Simulation summary

Task: estimate the HSE06 hybrid DFT result for an O vacancy with added 2 H near the interface of orthorhombic Hf0.5Zr0.5O2(100) on amorphous SiO2 (5.7 Å into the amorphous SiO2 from interface 1) (remark: one site in one model; includes a wider rearrangement of the stack; not checked against measurements).
Answer: binding energy (positive if bound) relative to 2 separate atoms of interstitial H 2.8 Å into the amorphous SiO2 (Fermi level at mid-gap of orthorhombic Hf0.5Zr0.5O2) 1.52 eV